First-principles data

When the aqueous cleavage of the Al-O bond of Al(OH)2(H2O)-OSi(OH)3 (a cluster model of a silicate of Al) by HF2⁻ with NH4⁺ (3 more waters included explicitly, 1 mol dm⁻³ etchant with its components already associated, metal first takes up the new ligand) is calculated with r2SCAN-D4/SMD//B3LYP-D4 (remark: this method missed its lab check; the metal has fewer neighbors than in many solids, so may react far more easily than its film; the metal may hold too few waters; ωB97M-V's barriers on metals are below measured ones; forms with a further bridge, which can be much lower, were left out), the Gibbs energy barrier at 25 °C (largest rise from the reactants or any minimum reached first) is 46.1 kJ/mol and the log10 of the Eyring rate per bond in s⁻¹ (25 °C, 1 mol/L of preassociated etchant) is 4.7.

We ran r2SCAN-D4/SMD//B3LYP-D4 on the aqueous cleavage of the B-O bond of B(OH)2-OPO(OH)2 (a cluster model of borophosphosilicate glass) by acid hydrolysis with H3O⁺ (explicit solvation by 3 further H2O, 1 mol dm⁻³ etchant, associative mechanism as an alternative to the lowest route found) (remark: this method missed its lab check; probably too high, as the hydronium must stay beside the bond) and found that its Gibbs energy barrier at 25 °C (largest rise from the reactants or any minimum reached first) is 38.3 kJ/mol.

When the aqueous oxidation of the Si-Si bond of Si(OH)3-SiH3 (a cluster model of silicon) by HO2⁻ (2 further explicit waters, etchant at 1 mol/L, multistep oxidation) is calculated with PBE0-D3(BJ)/SMD//B3LYP-D4 (remark: this method missed its lab check), the Gibbs energy barrier at 25 °C (largest rise from the reactants or any minimum reached first) is 31.1 kJ/mol and the log10 of the Eyring rate per bond in s⁻¹ (25 °C, 1 mol/L of etchant) is 7.4.

We ran LC-ωPBE-D3(BJ)/SMD//B3LYP-D4 on the aqueous cleavage of the Si-O bond of Si(OH)-O at a corner of the cube Si8O12, whose other corners bear H (a cluster model of SiO2) by HF (explicit solvation by 3 further H2O, 1 mol dm⁻³ etchant, by an associative mechanism) (remark: this method missed its lab check) and found that its Gibbs energy barrier at 25 °C (largest rise from the reactants or any minimum reached first) is 62.0 kJ/mol and its log10 of the Eyring rate per bond in s⁻¹ (25 °C, 1 mol/L of etchant) is 1.9.

When the aqueous cleavage of the Ge-F bond of [GeF5-F]²⁻ by water (helped by HF) (1 M etchant, +3 explicit H2O, dissociative route) is calculated with ωB97M-V/SMD//B3LYP-D4 (remark: this method missed its lab check; continuum solvation is poor at so high a charge), the Gibbs energy barrier at 25 °C (largest rise from the reactants or any minimum reached first) is 82.6 kJ/mol, the log10 of the Eyring rate per bond in s⁻¹ (25 °C, 1 mol/L of etchant) is -1.7 and the log10 of the second-order Eyring rate constant per bond in L mol⁻¹ s⁻¹ (25 °C, dilute limit) is -1.7.

We ran PBE0-D3(BJ)/SMD//B3LYP-D4 on the reaction of H<sub>2</sub>SO<sub>4</sub> with Ge(OH)<sub>3</sub>–OGe(OH)<sub>3</sub> (model compound for GeO<sub>2</sub>) that cleaves the Ge–O linkage in aqueous solution (extra explicit H2O: 3, etchant: 1 mol/L, preassociated, mechanism: associative) (remark: this method missed its lab check) and found that its Gibbs energy barrier at 25 °C (largest rise from the reactants or any minimum reached first) is 34.4 kJ/mol and its log10 of the Eyring rate per bond in s⁻¹ (25 °C, 1 mol/L of preassociated etchant) is 6.8.

We ran LC-ωPBE-D3(BJ)/SMD//B3LYP-D4 on the hydrolytic cleavage in water of the silicon–fluorine bond on a halogen-etched silicon surface modeled as a Si(SiH<sub>3</sub>)<sub>3</sub>–F cluster (associative route in pure H₂O, 6 explicit waters in addition to the reactants) (remark: this method missed its lab check) and found that its Gibbs energy barrier at 25 °C (largest rise from the reactants or any minimum reached first) is 60.5 kJ/mol and its log10 of the Eyring rate per bond in s⁻¹ (25 °C, in pure water) is 2.2.

We ran ωB97M-V/SMD//B3LYP-D4 on the splitting of Zr(OH)<sub>3</sub>-OZr(OH)<sub>3</sub> (model cluster for ZrO<sub>2</sub>) at its Zr–O bond by aqueous HF with two etchant molecules taking part (3 more waters included explicitly, 1 mol dm⁻³ etchant with its components already associated, metal first takes up the new ligand) (remark: this method missed its lab check; the metal has fewer neighbors than in many solids, so may react far more easily than its film; the metal may hold too few waters; ωB97M-V's barriers on metals are below measured ones; forms with a further bridge, which can be much lower, were left out) and found that its Gibbs energy barrier at 25 °C (largest rise from the reactants or any minimum reached first) is 56.4 kJ/mol and its log10 of the Eyring rate per bond in s⁻¹ (25 °C, 1 mol/L of preassociated etchant) is 2.9.

We ran LC-ωPBE-D3(BJ)/SMD//B3LYP-D4 on the wet-etch step in which aqueous F⁻ breaks the Si-Sn bond of the SiGeSn cluster model SiH<sub>2</sub>(OH)-SnH<sub>3</sub> (1 M etchant, +3 explicit H2O, direct reaction, no adduct formed) (remark: this method missed its lab check; a lower path may exist) and found that its Gibbs energy barrier at 25 °C (largest rise from the reactants or any minimum reached first) is 58.4 kJ/mol and its log10 of the Eyring rate per bond in s⁻¹ (25 °C, 1 mol/L of etchant) is 2.6.

We ran DLPNO-CCSD(T)/CBS//B3LYP-D4 plus ωB97M-V/SMD solvation on the aqueous cleavage of the Si-H bond of SiF3-H by water (3 further explicit waters, in pure water, an alternative to the lowest path found, associative path) (remark: this method missed its lab check; rough, as a constrained structure stands in for a saddle) and found that its Gibbs energy barrier at 25 °C (largest rise from the reactants or any minimum reached first) is 78.4 kJ/mol.

We ran PBE0-D3(BJ)/SMD//B3LYP-D4 on the aqueous cleavage of the Si-Ge bond of SiH2(OH)-Ge(SiH3)3 (a cluster model of SiGe) by F⁻ (3 further explicit waters, etchant at 1 mol/L, an alternative to the lowest path found, direct path with no adduct) (remark: this method missed its lab check; ωB97M-V's barriers for Ge and SiGe are far above those from measured etch rates) and found that its Gibbs energy barrier at 25 °C (largest rise from the reactants or any minimum reached first) is 79.0 kJ/mol.

When the aqueous cleavage of the Si-O bond of Si(OH)2-O in the ring Si(OH)2O(Si(OH)2O)3 (a cluster model of SiO2) by HF2⁻ (explicit solvation by 3 further H2O, 1 mol dm⁻³ etchant, by an associative mechanism) is calculated with r2SCAN-D4/SMD//B3LYP-D4 (remark: this method missed its lab check), the Gibbs energy barrier at 25 °C (largest rise from the reactants or any minimum reached first) is 47.7 kJ/mol and the log10 of the Eyring rate per bond in s⁻¹ (25 °C, 1 mol/L of etchant) is 4.4.

We ran PBE0-D3(BJ)/SMD//B3LYP-D4 on HF<sub>2</sub>⁻ attack on a Ge(SiH<sub>3</sub>)(OH)<sub>2</sub>-SiH<sub>3</sub> cluster representing SiGe with Ge–Si bond rupture in aqueous medium (explicit solvation by 4 further H2O, 1 mol dm⁻³ etchant, associative mechanism as an alternative to the lowest route found) (remark: this method missed its lab check; ωB97M-V's barriers for Ge and SiGe are far above those from measured etch rates) and found that its Gibbs energy barrier at 25 °C (largest rise from the reactants or any minimum reached first) is 134.5 kJ/mol.

We ran r2SCAN-D4/SMD//B3LYP-D4 on the aqueous cleavage of the Si-O bond of Si(OSiH3)(OH)2-OSiH3 (a cluster model of SiO2) by NH3 (3 further explicit waters, etchant at 1 mol/L, an alternative to the lowest path found, associative path) (remark: this method missed its lab check) and found that its Gibbs energy barrier at 25 °C (largest rise from the reactants or any minimum reached first) is 108.4 kJ/mol.

When HF attack with Si–N bond breaking at the Si(OH)<sub>2</sub>-NH site of a Si(OH)<sub>2</sub>NH(SiH<sub>2</sub>NH) ring cluster representing silicon nitride in aqueous medium (explicit solvation by 3 further H2O, 1 mol dm⁻³ etchant, associative mechanism as an alternative to the lowest route found) is calculated with PBE0-D3(BJ)/SMD//B3LYP-D4 (remark: this method missed its lab check; ωB97M-V's Si-N barriers are far below those from measured etch rates), the Gibbs energy barrier at 25 °C (largest rise from the reactants or any minimum reached first) is 23.5 kJ/mol.

We ran PBE0-D3(BJ)/SMD//B3LYP-D4 on the aqueous cleavage of the Si-Si bond of Si(SiH3)(OH)2-SiH3 (a cluster model of silicon) by water (helped by ethylenediamine) (3 further explicit waters, etchant at 1 mol/L, an alternative to the lowest path found, associative path) (remark: this method missed its lab check) and found that its Gibbs energy barrier at 25 °C (largest rise from the reactants or any minimum reached first) is 59.8 kJ/mol.

We ran LC-ωPBE-D3(BJ)/SMD//B3LYP-D4 on aqueous Si-C bond breaking with water as the reactant (Si(CH<sub>2</sub>SiH<sub>3</sub>)<sub>2</sub>F-CH<sub>2</sub>SiH<sub>3</sub> cluster for SiC or SiCO) (associative route in pure H₂O, 3 explicit waters in addition to the reactants) (remark: this method missed its lab check) and found that its Gibbs energy barrier at 25 °C (largest rise from the reactants or any minimum reached first) is 190.9 kJ/mol and its log10 of the Eyring rate per bond in s⁻¹ (25 °C, in pure water) is -20.6.

When aqueous-phase Si–N bond breaking by HF in silicon nitride modeled by the Si(NH<sub>2</sub>)(OH)<sub>2</sub>-NH<sub>2</sub> cluster (explicit solvation by 3 further H2O, 1 mol dm⁻³ etchant, associative mechanism as an alternative to the lowest route found) is calculated with ωB97M-V/SMD//B3LYP-D4 (remark: this method missed its lab check; ωB97M-V's Si-N barriers are far below those from measured etch rates), the Gibbs energy barrier at 25 °C (largest rise from the reactants or any minimum reached first) is 31.3 kJ/mol.

We ran r2SCAN-D4/SMD//B3LYP-D4 on the aqueous cleavage of the Si-O bond of Si(OH)2F-OSi(OH)3 (a cluster model of SiO2) by F⁻ with NH4⁺ (3 further explicit waters, etchant at 1 mol/L, its parts already together, associative path) (remark: this method missed its lab check) and found that its Gibbs energy barrier at 25 °C (largest rise from the reactants or any minimum reached first) is 57.8 kJ/mol and its log10 of the Eyring rate per bond in s⁻¹ (25 °C, 1 mol/L of preassociated etchant) is 2.7.

We ran PBE0-D3(BJ)/SMD//B3LYP-D4 on the aqueous cleavage of the Si-O bond of Si(OSi(OH)3)2(OH)-OSi(OH)3 (a cluster model of SiO2) by HF2⁻ (3 further explicit waters, etchant at 1 mol/L, associative path) (remark: this method missed its lab check) and found that its Gibbs energy barrier at 25 °C (largest rise from the reactants or any minimum reached first) is 58.7 kJ/mol and its log10 of the Eyring rate per bond in s⁻¹ (25 °C, 1 mol/L of etchant) is 2.5.

We ran LC-ωPBE-D3(BJ)/SMD//B3LYP-D4 on the aqueous cleavage of the B-O bond of B(OH)2-OPO(OH)2 (a cluster model of borophosphosilicate glass) by F⁻ (explicit solvation by 3 further H2O, 1 mol dm⁻³ etchant, by an associative mechanism) (remark: this method missed its lab check) and found that its Gibbs energy barrier at 25 °C (largest rise from the reactants or any minimum reached first) is 38.6 kJ/mol and its log10 of the Eyring rate per bond in s⁻¹ (25 °C, 1 mol/L of etchant) is 6.0.

When the aqueous cleavage of the Si-N bond of Si(NHSiH3)2F-NHSiH3 (a cluster model of silicon nitride) by water (3 further explicit waters, in pure water, associative path) is calculated with LC-ωPBE-D3(BJ)/SMD//B3LYP-D4 (remark: this method missed its lab check; ωB97M-V's Si-N barriers are far below those from measured etch rates), the Gibbs energy barrier at 25 °C (largest rise from the reactants or any minimum reached first) is 66.9 kJ/mol and the log10 of the Eyring rate per bond in s⁻¹ (25 °C, in pure water) is 1.1.

When HF-assisted Ge–F bond hydrolysis in aqueous [GeF<sub>4</sub>-F]⁻ (explicit solvation by 3 further H2O, 1 mol dm⁻³ etchant, associative mechanism as an alternative to the lowest route found) is calculated with LC-ωPBE-D3(BJ)/SMD//B3LYP-D4 (remark: this method missed its lab check), the Gibbs energy barrier at 25 °C (largest rise from the reactants or any minimum reached first) is 73.4 kJ/mol.

When the aqueous cleavage of the Si-O bond of Si(OH)3-OSiH3 (a cluster model of SiO2) by water (helped by H2SO4) (3 further explicit waters, etchant at 1 mol/L, its parts already together, associative path) is calculated with r2SCAN-D4/SMD//B3LYP-D4 (remark: this method missed its lab check), the Gibbs energy barrier at 25 °C (largest rise from the reactants or any minimum reached first) is 70.0 kJ/mol and the log10 of the Eyring rate per bond in s⁻¹ (25 °C, 1 mol/L of preassociated etchant) is 0.5.